Simulation summary

Calculations on AlB2-type MgB2 (space group P6/mmm) with revPBE+D3 yield an elastic constant C$_{33}$ of 280 GPa, an elastic constant C$_{44}$ of 88.5 GPa and an elastic constant C$_{66}$ of 199 GPa.
Calculations on zirconium tin carbide MAX phase with r²SCAN yield an elastic constant C$_{33}$ of 247 GPa, an elastic constant C$_{44}$ of 95.4 GPa and an elastic constant C$_{66}$ of 85.9 GPa.
Calculations on cubic YB$_{6}$ (yttrium hexaboride) (space group Pm-3m, #221) with rev-vdW-DF2 yield an elastic constant C$_{33}$ of 460 GPa, an elastic constant C$_{44}$ of 32.3 GPa and an elastic constant C$_{66}$ of 32.3 GPa.
With vdW-DF3-opt2, we obtain for α-beryllium hydride an elastic constant C$_{33}$ of 92.9 GPa, an elastic constant C$_{44}$ of 33.7 GPa and an elastic constant C$_{66}$ of 24.3 GPa.